Q: What does PBEsol on HSE06 geometries give for the point defect Ca_{Ga} in wurtzite GaN (No. 186) (charge +1, spin 1, about Cs symmetry, nucleus: Ga with 4 N at 1.93 to 1.95 Å, 3.4 Å from the atom with the most spin, mean of 2 alike)?
A: The quadrupole coupling eQVzz/h of ⁶⁹Ga is -2.69 MHz and the net spin on the atom (in its Voronoi cell) is -0.001 electrons.